Simulation summary

* polar Pca2_1 HfO2(001) slab between the (110) faces of two molybdenum electrodes shorted together, 8 cation planes thick, bcc Mo strained to fit the film, abrupt single-domain model, polarization counted from cubic fluorite, with 1/2 N added for each outermost cation at its top interface, at the top electrode: PBEsol on r2SCAN+rVV10 geometries (remark: the same calculation in r2SCAN+rVV10 missed its lab check; includes any change in the interface's bonding) change in the interfacial barrier E_C − E_F on ferroelectric switching (P away from minus toward the electrode) 0.07 eV
* polar Pca2_1 HfO2(001) slab between the (110) faces of two tungsten electrodes shorted together, 8 cation planes thick, bcc W strained to fit the film, abrupt single-domain model, polarization counted from cubic fluorite, with 1/2 O added and 1/2 H added for each outermost cation at its top interface, at the top electrode: TASK on r2SCAN+rVV10 geometries (remark: the same calculation in r2SCAN+rVV10 missed its lab check; includes any change in the interface's bonding) change in the interfacial barrier E_C − E_F on ferroelectric switching (P away from minus toward the electrode) 0.03 eV